DFT results

## Y₂NiZnSi₂ [Pmm2]
r2SCAN+rVV10 results
formation energy: -0.8 eV per atom

## ScNiSn [F-43m]
DFT-HSE06 results
formation energy: -0.7 eV per atom

## Ta₂VN₃ [P6̄2c]
DFT (LDA) results
formation energy: -1.5 eV per atom

## Mn3Ga2Al [Cmmm]
DFT (LDA) results
remark: doubtful: it includes the strain energy of another functional's geometry
formation energy: 0.0 eV per atom